[r2SCAN+rVV10] tetragonal Li₂ZnSnSe₄ (No. 82): formation energy = -0.94 eV/atom
[perturbation theory (r2SCAN)] tetragonal B₂CS (No. 122): electronic permittivity, as AMSET was given it = 7.4